Computed values

1. Ti$_3$Cu$_4$ [I4/mmm, tetragonal], (001)-plane biaxial strain: -2.4%: PBEsol+SOC magnetic moment per atom 0.06 μ_B/atom